We ran scalar-relativistic r2SCAN on an isolated neutral Cr–Lu atom pair (lowest-energy state found, with respect to the isolated atoms) (remark: not checked against measurements) and found that its interaction energy (0.7 Å apart) is 629.4 eV, its interaction energy (0.8 Å apart) is 354.3 eV, its interaction energy (0.9 Å apart) is 203.4 eV, its interaction energy (1 Å apart) is 120.2 eV, its interaction energy (1.1 Å apart) is 72.79 eV and its interaction energy (1.2 Å apart) is 44.53 eV.

We ran scalar-relativistic CCSD(T) on an isolated neutral V–Y atom pair (lowest-energy state found, with respect to the isolated atoms) (remark: not checked against measurements) and found that its interaction energy (1.4 Å apart) is 17.23 eV, its interaction energy (1.5 Å apart) is 10.07 eV, its interaction energy (1.6 Å apart) is 5.610 eV, its interaction energy (2 Å apart) is -0.157 eV and its interaction energy (2.2 Å apart) is -0.533 eV.

When an isolated neutral Sr–In atom pair (lowest-energy state found, with respect to the isolated atoms) is calculated with scalar-relativistic CCSD(T) (remark: not checked against measurements), the interaction energy (0.4 Å apart) is 5267.9 eV, the interaction energy (0.45 Å apart) is 3721.0 eV, the interaction energy (0.5 Å apart) is 2716.7 eV, the interaction energy (0.6 Å apart) is 1563.6 eV, the interaction energy (0.7 Å apart) is 944.8 eV and the interaction energy (0.8 Å apart) is 571.1 eV.

When an isolated neutral In–Te atom pair (lowest-energy state found, with respect to the isolated atoms) is calculated with scalar-relativistic ωB97M-V (remark: not checked against measurements), the interaction energy (0.35 Å apart) is 9381.6 eV, the interaction energy (0.4 Å apart) is 6541.6 eV, the interaction energy (0.45 Å apart) is 4755.5 eV, the interaction energy (0.5 Å apart) is 3534.8 eV, the interaction energy (0.6 Å apart) is 2007.3 eV and the interaction energy (0.7 Å apart) is 1171.4 eV.

We ran scalar-relativistic CCSD(T) on an isolated pair of neutral Al and Cd atoms (lowest electronic state found, relative to the separate atoms) (remark: not checked against measurements) and found that its interaction energy (0.5 Å apart) is 1181.4 eV, its interaction energy (0.6 Å apart) is 678.1 eV, its interaction energy (0.7 Å apart) is 417.5 eV, its interaction energy (0.8 Å apart) is 268.7 eV, its interaction energy (0.9 Å apart) is 168.9 eV and its interaction energy (1 Å apart) is 105.6 eV.

We ran scalar-relativistic Hartree-Fock on an isolated pair of neutral Na and V atoms (lowest electronic state found, relative to the separate atoms) (remark: not checked against measurements) and found that its interaction energy (0.15 Å apart) is 8961.5 eV, its interaction energy (0.2 Å apart) is 5122.8 eV, its interaction energy (0.25 Å apart) is 3204.6 eV, its interaction energy (0.3 Å apart) is 2163.4 eV, its interaction energy (0.35 Å apart) is 1538.6 eV and its interaction energy (0.4 Å apart) is 1085.9 eV.

When an isolated neutral K–Os atom pair (lowest-energy state found, with respect to the isolated atoms) is calculated with scalar-relativistic Hartree-Fock (remark: not checked against measurements), the interaction energy (0.3 Å apart) is 8288.5 eV, the interaction energy (0.35 Å apart) is 5550.4 eV, the interaction energy (0.4 Å apart) is 3826.4 eV, the interaction energy (0.45 Å apart) is 2690.4 eV, the interaction energy (0.5 Å apart) is 1938.2 eV and the interaction energy (0.6 Å apart) is 1078.4 eV.

When an isolated neutral Ba–La atom pair (lowest-energy state found, with respect to the isolated atoms) is calculated with scalar-relativistic CCSD(T) (remark: not checked against measurements; less sure, as one determinant describes the pair poorly), the interaction energy (0.8 Å apart) is 811.2 eV.

When an isolated neutral Cr–Sn atom pair (lowest-energy state found, with respect to the isolated atoms) is calculated with scalar-relativistic MP2 (remark: not checked against measurements), the interaction energy (0.3 Å apart) is 7756.1 eV, the interaction energy (0.35 Å apart) is 5225.0 eV, the interaction energy (0.4 Å apart) is 3656.0 eV, the interaction energy (0.45 Å apart) is 2647.3 eV, the interaction energy (0.5 Å apart) is 1956.7 eV and the interaction energy (0.6 Å apart) is 1060.8 eV.

When an isolated neutral Mn–As atom pair (lowest-energy state found, with respect to the isolated atoms) is calculated with scalar-relativistic CCSD(T) (remark: not checked against measurements), the interaction energy (0.9 Å apart) is 171.1 eV, the interaction energy (1.3 Å apart) is 27.91 eV, the interaction energy (1.4 Å apart) is 17.54 eV, the interaction energy (1.5 Å apart) is 10.87 eV, the interaction energy (1.6 Å apart) is 6.570 eV and the interaction energy (1.8 Å apart) is 2.101 eV.

When an isolated neutral Ti–Hg atom pair (lowest-energy state found, with respect to the isolated atoms) is calculated with scalar-relativistic Hartree-Fock (remark: not checked against measurements), the interaction energy (1.3 Å apart) is 53.05 eV, the interaction energy (1.4 Å apart) is 37.32 eV, the interaction energy (1.5 Å apart) is 26.56 eV, the interaction energy (1.6 Å apart) is 19.11 eV, the interaction energy (1.8 Å apart) is 9.874 eV and the interaction energy (2 Å apart) is 5.216 eV.

We ran scalar-relativistic ωB97M-V on an isolated neutral O–Mo atom pair (lowest-energy state found, with respect to the isolated atoms) (remark: not checked against measurements) and found that its interaction energy (0.15 Å apart) is 11009.6 eV, its interaction energy (0.2 Å apart) is 6470.7 eV, its interaction energy (0.25 Å apart) is 4068.7 eV, its interaction energy (0.3 Å apart) is 2658.8 eV, its interaction energy (0.35 Å apart) is 1804.3 eV and its interaction energy (0.4 Å apart) is 1270.0 eV.